According to r²SCAN+SOC, a (0001)-oriented ordered W0.5Mo0.5Ru3 surface (space group P-3m1, no. 164) (film 8.6 angstroms in thickness) (remark: doubtful: it includes the strain energy of another functional's geometry) has a surface energy per unit area of 2.64 J m⁻².
According to DFT-PBEsol, the (110) surface of LiCl (space group F-43m) (7.7 Å film) has a surface energy per unit area of 0.24 J m⁻².
According to hybrid DFT (HSE06), a (1 1 0)-oriented CoMoGe4 surface (space group Pmc21, no. 26) (film 9.5 angstroms in thickness) (remark: doubtful: it includes the strain energy of another functional's geometry) has a surface energy per unit area of 1.33 J m⁻².
According to DFT (r2SCAN), a (1 0 1)-oriented AuV8 surface (space group I4/mmm, no. 139) (film 5.8 angstroms in thickness) has a surface energy per unit area of 2.71 J m⁻².
According to SOGGA, the (101) surface of Ta3WMo2 (space group P4/mmm) (12.1 Å film) (remark: doubtful: it includes the strain energy of another functional's geometry) has a surface energy per unit area of 3.65 J m⁻².
According to HSE12+SOC, a (1 0 0)-oriented ordered ZnSe0.4Te0.6 surface (space group Imm2, no. 44) (film 8.3 angstroms in thickness) (remark: doubtful: it includes the strain energy of another functional's geometry) has a surface energy per unit area of 0.28 J m⁻².
According to DFT-PBEsol, the (11-20) surface of YInSe3 (space group R3c) (3.5 Å film) has a surface energy per unit area of 0.58 J m⁻².
According to DFT (LDA), a (1 0 1)-oriented NiCr4V5 surface (space group P4/mmm, no. 123) (film 8.5 angstroms in thickness) (remark: doubtful: it includes the strain energy of another functional's geometry) has a surface energy per unit area of 3.51 J m⁻².